Simulation summary

- F⁻ attack on the Si-N bond of SiF2-NH in the SiF2NH(SiH2NH) ring, a silicon nitride cluster model, in water, with 3 extra explicit water molecules and 1 M etchant, via an associative route: DLPNO-CCSD(T)/CBS//B3LYP-D4 plus ωB97M-V/SMD solvation (remark: this method missed its lab check; no saddle was found, so a constrained structure stands in for it) Gibbs energy of the third transition state relative to the separated reactants (Si-N breaks, 25 °C) 3.0 kJ/mol
- aqueous-phase rupture of the Si–O linkage in Si(OSiH3)2(OH)-OH, a cluster mimicking SiO2, by HF2⁻ in the presence of NH4⁺, associative route in 1 M pre-associated etchant with 3 extra explicit solvent waters: LC-ωPBE-D3(BJ)/SMD//B3LYP-D4 (remark: this method missed its lab check) Gibbs energy of the third transition state relative to the separated reactants (Si-O breaks, 25 °C) 40.8 kJ/mol, Gibbs energy of the product complex relative to the separated reactants (25 °C) 13.3 kJ/mol
- breaking of the Si-O bond in a cluster model of SiO2, SiF3-OSiH3, on reaction with HF2⁻ in the aqueous phase, with 6 extra explicit water molecules and 1 M etchant, via an associative route: LC-ωPBE-D3(BJ)/SMD//B3LYP-D4 (remark: this method missed its lab check; in ωB97M-V/SMD it lies below a neighboring minimum, so is no barrier from that side) Gibbs energy of the third transition state relative to the separated reactants (H transfer, 25 °C) -37.8 kJ/mol
- breaking of the Si-O bond in a cluster model of SiO2, SiF3-OSi(OH)3, on reaction with HF2⁻ in the aqueous phase, with 6 extra explicit water molecules and 1 M etchant, via an associative route: ωB97M-V/C-PCM//B3LYP-D4 (remark: this method missed its lab check; in ωB97M-V/SMD it lies below a neighboring minimum, so is no barrier from that side) Gibbs energy of the third transition state relative to the separated reactants (H transfer, 25 °C) -38.6 kJ/mol
- rupture of the Si–N linkage of Si(NH2)2(OH)–NHSiH3 (a molecular model of silicon nitride) on reaction with the F⁻ ion in water, with 1 more explicit water and 1 M etchant, adduct-forming associative path: ωB97M-V/SMD//B3LYP-D4 (remark: this method missed its lab check; in ωB97M-V/SMD it lies below a neighboring minimum, so is no barrier from that side; with so few waters the separated reactants lie too high, so the etchant seems too reactive) Gibbs energy of the third transition state relative to the separated reactants (Si-N breaks and H transfer, 25 °C) 43.8 kJ/mol